Computed values

| crystal | symmetry | functional | V/N [Å³ per atom] |
|---|---|---|---|
| AgAu2 | Immm | EAM (force field) | 17 |